Formula & Space group & Theory & Result \\
\hline
C12H4B2Br2Cl4 & C2/c & r2SCAN+rVV10 & elastic constant C46 1.8 GPa \\
LaY2Rh & Pnma & r2SCAN meta-GGA & elastic constant C11 93.8 GPa; elastic constant C12 35.0 GPa; elastic constant C13 41.0 GPa; elastic constant C22 67.5 GPa; elastic constant C23 36.0 GPa; elastic constant C33 82.2 GPa \\
CuNiGaF6 & P-31c & r2SCAN+U & elastic constant C11 137 GPa; elastic constant C12 84.9 GPa; elastic constant C13 49.6 GPa; elastic constant C33 67.4 GPa; elastic constant C44 3.9 GPa; elastic constant C15 -2.6 GPa \\
SmCoB5O10 & P21/c & r2SCAN+U & elastic constant C11 227 GPa; elastic constant C12 105 GPa; elastic constant C13 140 GPa; elastic constant C22 284 GPa; elastic constant C23 124 GPa; elastic constant C33 273 GPa \\